Calculated properties

When Rh-site Ir impurity at the edge dislocation (b = 1/2⟨110⟩) in rhodium (Rh) (space group #225) (b = 1/2⟨110⟩, line direction ⟨112⟩, slip plane (111), defect spacing of 9.3 Å along the line) is calculated with GGA-PBEsol, the distance from Ir to its nearest atom (at the core) is 2.65 Å, the Löwdin charge of Ir (at the core) is 0.24 e, the distance of its best site from the core's centre is 5.4 Å and the excess Voronoi volume of its best site in the clean core is 4.7 %. When Mo-site Ir impurity at the edge dislocation (b = 1/2⟨111⟩) in molybdenum (Mo) (space group #229) (b = 1/2⟨111⟩, line direction ⟨112⟩, slip plane (110), defect spacing of 7.7 Å along the line) is calculated with GGA-PBEsol, the distance from Ir to its nearest atom (at the core) is 2.5 Å, the Löwdin charge of Ir (at the core) is 0.25 e, the distance of its best site from the core's centre is 0.7 Å and the excess Voronoi volume of its best site in the clean core is -3.3 %. We ran r2SCAN meta-GGA on amorphous HfO₂ with one added Ir atom (charge state +2, ground-state site in each structural model, averaged over models) (remark: this method missed its lab check; a learned potential made the glass) and found that its distance from Ir to its nearest atom is 1.97 Å. When an extra Ir atom in amorphous HfSiO4 (charge +3, mean over cells' lowest sites) is calculated with r2SCAN meta-GGA (remark: this method missed its lab check; a learned potential made the glass), the distance from Ir to its nearest atom is 1.95 Å. We ran GGA-PBEsol on Ir on W's site at the 1/2⟨111⟩ edge dislocation in W (space group Im-3m) (Burgers vector 1/2⟨111⟩, line along ⟨112⟩, glide plane (110), one defect per 7.7 Å of line) and found that its distance from Ir to its nearest atom (at the core) is 2.5 Å, its Löwdin charge of Ir (at the core) is 0.30 e, its distance of its best site from the core's centre is 1.0 Å and its excess Voronoi volume of its best site in the clean core is -2.8 %. When an extra Ir atom in hydrogenated amorphous silicon carbonitride (SiCN:H) with 39% H (charge +2, mean over cells' lowest sites) is calculated with r2SCAN meta-GGA (remark: this method missed its lab check; the glass is a bond-switching model), the distance from Ir to its nearest atom is 1.58 Å.